Computed values

1. NiIr2Cu3 in Pmmm: LDA (VWN) near-Fermi-level density of states (DOS, window half-width ≈ 0.2 eV) 0.973 states/eV per atom
2. Nb3MoAl2C2 in P3m1: r2SCAN meta-GGA c33 305.9 GPa, c44 151.2 GPa, Hill-averaged Poisson ratio 0.234, longitudinal sound speed in the polycrystalline material 7.276 km s⁻¹, transverse elastic wave velocity in the polycrystal 4.287 km s⁻¹, θD from elastic constants 583.9 K
3. SrO2 (strontium dioxide) in I4/mmm, under 6 GPa pressure: DFT (PBEsol) effective mass of electrons 0.57 m_e
4. Lu2ZnSi in P4/mmm: rVV10+U (remark: doubtful) near-Fermi-level density of states (DOS, window half-width ≈ 0.2 eV) 0.468 states/eV per atom
5. Yb2Eu2Bi2O in I4/mmm: HSE06 hybrid DFT (remark: 4f moments left out) total magnetic moment per atom 2.00 Bohr magnetons per atom
6. Cu5CoAl4 in P4/mmm: BEEF-vdW volume per atom 13.1 A^3/atom
7. NbMoS4 in R3m: v2-sregTM near-Fermi-level density of states (DOS, window half-width ≈ 0.2 eV) 0.452 states/eV per atom
8. CrMoC2 in P-6m2: HSE06 hybrid DFT θD from elastic constants 918.9 K
9. PtAg2CuIn2 in P3m1: SevenNet-0 (machine-learned potential) c11 118.5 GPa, c12 111.2 GPa, c13 79.73 GPa, c33 150.4 GPa, c44 4.63 GPa
10. Pb5SnZnSe7 in R3m, -1% uniaxial strain parallel to [0001]: PET-OMAD-S (machine-learned potential) strain energy per atom 0.334 meV atom⁻¹, uniaxial stress (tension positive) -0.392 GPa
11. SnGeSi4N8 in I-4: BEEF-vdW effective mass of electrons 0.40 m_e
12. La6Sn3N2 in I4/mmm: MACE-MPA-0 (machine-learned potential) lowest zone-center optical phonon frequency (negative if imaginary) 29.72 cm⁻¹